crystal, space group, system, method, remark, result
Ag3Ni3In2Sb2, Pmm2, -, PET-OMat-S (machine-learned potential), without LO-TO splitting, highest optical phonon frequency at Γ 213 cm⁻¹
hexagonal TiMoN₂, "P6̄m2, no. 187", uniaxial strain ε = +1.5% along [0001], PBE, -, V/N 10.0 Å³ per atom
orthorhombic TiWAl₂Co₂, "Imm2, no. 44", -, PBE, -, DOS within ~0.4 eV of EF 1.169 states/eV per atom
monoclinic Hf₃GeO₈, "P2/m, no. 10", at 3 gigapascals, PBE, -, me* 0.54 m₀